{"compound": "tetragonal Sc2AlN3", "space_group": "I4/mmm", "system": "+2.25% uniaxial strain along [001]", "method": "GAM", "remark": "without LO-TO splitting", "highest optical phonon frequency at Γ [cm-1]": 655}
{"compound": "K2LaRuO6", "space_group": "Fm-3m", "method": "PET-OMAD-S (machine-learned potential)", "remark": "without LO-TO splitting", "highest optical phonon frequency at Γ [cm-1]": 772}